Simulation summary

## orthorhombic Ba2InO [Cmcm, no. 63]
r2SCAN+rVV10 results
magnetization M: 0.00 Bohr magnetons per atom